{"formula": "Cd2ZnHg5S2Te6", "sg": "Cm", "xc": "PBEsol+D3", "remark": "doubtful: it includes the strain energy of another functional's geometry", "formation energy per atom [eV per atom]": -0.20}
{"formula": "CdCo2La4Zn2", "sg": "P2/m", "xc": "MS1", "remark": "doubtful: it includes the strain energy of another functional's geometry", "formation energy per atom [eV per atom]": -0.21}